Computed values

Al₂Mn₄Bi₂PbCaO₁₆ [P1, #1] by r2SCAN+U+rVV10 -> largest atomic moment 2.59 μB, magnetisation 0.00 T, lead of parallel spins over the best other order -2 meV per magnetic atom
CrGaO₃ [C2/c, #15] by r2SCAN+U -> largest atomic moment 2.44 μB, magnetisation 0.00 T, lead of parallel spins over the best other order -6 meV per magnetic atom